First-principles data

In2AlP3 (indium aluminum phosphide) (space group No. 139), on the lattice of In2AlAs3; HISS+SOC; calculated VBM–CBM gap 0.00 eV
intermetallic RhRu6Pt (space group No. 187), on the lattice of RhCo6Pt; PBEsol+SOC; calculated VBM–CBM gap 0.00 eV